Simulation summary

monoclinic Pt<sub>3</sub>Si, (10-1) facet | r2SCAN meta-GGA | E<sub>surf</sub>: 1.58 J m-2
FeGaNiO<sub>4</sub> (space group No. 74) | r2SCAN meta-GGA | E<sub>f</sub>: -1.71 eV per atom
zirconium dodecaboride (space group No. 225), (100) facet | r2SCAN meta-GGA | O adsorption energy (r2SCAN): -1.478 eV
Pd<sub>3</sub>Te<sub>4</sub> (space group No. 166), (0001) facet | RPBE | H adsorption energy (RPBE): 0.30 eV | energy of adsorption of OOH (GGA-RPBE): 4.192 eV | RPBE adsorption energy difference ΔE_H − ΔE_OOH: -3.89 eV
CrGe<sub>2</sub>Sc (space group No. 55) | r²SCAN+rVV10 | elastic shear modulus: 78 GPa | modulus of elasticity in tension: 186 GPa
Rb4ZrSe4 (space group P42/nmc) | r²SCAN+rVV10 | effective static dielectric constant seen by a point charge: 6.4
Zr5Mo (space group C2/m), (100) surface | r2SCAN meta-GGA | E<sub>surf</sub>: 1.37 J m-2
HfFeAl (space group Cmcm), (110) surface | r2SCAN meta-GGA | E<sub>surf</sub>: 2.26 J m-2
potassium tetrafluoroaluminate (space group No. 11) | r²SCAN+rVV10 | mass density: 2.95 g/cm^3 | energy relative to competing phases: -2 meV/atom | atomization energy per atom: 5.06 eV per atom
NaCdGeAs2 (space group P-1), (110) surface | r2SCAN meta-GGA | E<sub>surf</sub>: 0.32 J m-2
Fe<sub>5</sub>Ge (space group No. 164), (0001) facet | RPBE | H adsorption energy (RPBE): -0.35 eV | energy of adsorption of CO (GGA-RPBE): -1.16 eV | RPBE adsorption energy difference ΔE_H − ΔE_CO: 0.81 eV
Mg4ZnO5 (space group C2/m) | r2SCAN meta-GGA | elastic shear modulus: 119 GPa | modulus of elasticity in tension: 291 GPa
Ba<sub>3</sub>Ca<sub>4</sub>Mg<sub>3</sub>O<sub>24</sub>Si<sub>6</sub>Sr<sub>2</sub> (space group No. 143) | r2SCAN meta-GGA | elastic shear modulus: 66 GPa | modulus of elasticity in tension: 166 GPa
CaCuMg<sub>3</sub> (space group No. 62), (102) facet | r2SCAN meta-GGA | E<sub>surf</sub>: 0.75 J m-2
CrNi<sub>15</sub>Si<sub>24</sub> (space group No. 156) | r2SCAN meta-GGA | E<sub>f</sub>: -0.34 eV per atom
Co<sub>3</sub>CuSc<sub>4</sub> (space group No. 123) | r²SCAN+rVV10 | maximum local magnetic moment: 1.24 μB | saturation magnetization: 0.12 T | absolute value of the spin polarization at E<sub>F</sub>: 17 % | ferromagnetic stabilization energy relative to the lowest competing magnetic order: 6 meV per magnetic atom
Ca<sub>6</sub>O<sub>8</sub>Zr (space group No. 225) | the study of doping limits (r²SCAN, against HSE06's band edges) | depth of the n-type pinning level below the bottom of the conduction band: 0.28 eV | p-type doping limit relative to the valence band maximum: 2.08 eV
LiSc3Se4 (space group I4/mmm), (100) surface | r2SCAN meta-GGA (remark: on (100), next to Sc) | r2SCAN E<sub>act</sub> for NH<sub>3</sub>_ads dissociation: 1.99 eV | NH<sub>3</sub> dissociation barrier starting from the gas-phase molecule at the r2SCAN level: 1.03 eV | final-state energy for NH<sub>3</sub> dissociation onto adjacent sites (r2SCAN): -0.58 eV | transition-state energy E<sub>TS</sub> for dissociative adsorption of NH<sub>3</sub> (r²SCAN): 1.031 eV
ordered Cu<sub>3</sub>Sn<sub>0.5</sub>Ge<sub>0.5</sub> (space group No. 25) | r2SCAN meta-GGA | cell volume per atom: 13.2 Å3/atom
Lu<sub>7</sub>Ni<sub>2</sub>Te<sub>2</sub> (space group No. 44) | r2SCAN meta-GGA (remark: the magnetic order is undecided) | maximum local magnetic moment: 0.03 μB | saturation magnetization: 0.02 T | absolute value of the spin polarization at E<sub>F</sub>: 6 % | ferromagnetic stabilization energy relative to the lowest competing magnetic order: 0.0 meV per magnetic atom
MgN<sub>2</sub>Zr (space group No. 166) | r2SCAN meta-GGA | mass density: 5.21 g/cm^3 | energy relative to competing phases: 12 meV/atom | atomization energy per atom: 5.84 eV per atom
AlCo<sub>4</sub>Os (space group No. 12), (001) facet | r2SCAN meta-GGA | E<sub>surf</sub>: 2.50 J m-2
Ca<sub>3</sub>Ga<sub>2</sub>Sn<sub>2</sub> (space group No. 71) | r2SCAN meta-GGA | magnetic moment: 0.00 Bohr magnetons per atom
AgZn2AlS4 (space group I-42m) | r2SCAN meta-GGA | mass density: 4.02 g/cm^3 | energy relative to competing phases: 13 meV/atom | atomization energy per atom: 3.58 eV per atom
γ-tellurium dioxide | r²SCAN (on a learned potential's structures, which DFT didn't relax again where its forces were small, with any size correction from that potential's own relaxations) | diffusion barrier of interstitial copper along the most favourable path: 0.642 eV
GaN<sub>2</sub>Zr<sub>3</sub> (space group No. 194) | r²SCANh | computed energy band gap: 0.00 eV
Au<sub>3</sub>Ba<sub>8</sub>IrO<sub>16</sub>Sr<sub>2</sub> (space group No. 25) | r2SCAN meta-GGA | E<sub>f</sub>: -2.13 eV per atom
Sn<sub>2</sub>Te<sub>5</sub> (space group No. 12), (40-1) facet | r2SCAN meta-GGA | E<sub>surf</sub>: 0.17 J m-2
La<sub>5</sub>Si<sub>3</sub> (space group No. 140) | r2SCAN meta-GGA | elongation of the Wulff shape: 1 | flatness of the Wulff polyhedron: 1.177 | Wulff area fraction of the main facet family: 26 % | Wulff-averaged surface energy: 0.89 J m-2 | nanoparticle formation energy (size 5 nm): -0.482 eV per atom | sphericity Ψ of the equilibrium particle shape: 0.96
AuP<sub>3</sub>Pr<sub>2</sub> (space group No. 62), (213) facet | r2SCAN meta-GGA | E<sub>surf</sub>: 0.94 J m-2
RaF2 (space group Fm-3m) | RPA on RPBE's orbitals, for r²SCAN's lowest face | surface energy γ (RPA): 0.35 J m-2
AgIn<sub>16</sub>Nb<sub>15</sub>O<sub>48</sub> (space group No. 1) | HSE06 hybrid DFT | computed energy band gap: 0.00 eV